[HSE06 on r²SCAN geometries] InGaZnO4 in the amorphous phase, In atom (with a share of the trapped electrons; neighbours O at 2.10, 2.14, 2.17 and 2.38 Å; nearest metal In at 2.80 Å; 2.7 Å from the defect) at interstitial H (charge -1; as a hydroxyl; nearest metals Zn at 2.2 Å, Ga at 2.4 Å, Ga at 2.6 Å, In at 2.7 Å and Ga at 3.1 Å) (remark: such values missed their lab check, which had only other elements; a learned potential made the glass; the structure isn't a minimum in HSE06; metals trap two of the electrons, and in HSE06 such forms are almost never as stable as charge +1; includes a lasting rearrangement of the glass): ¹¹⁵In NQCC (C_Q) = -280 MHz, electric field gradient asymmetry parameter = 0.27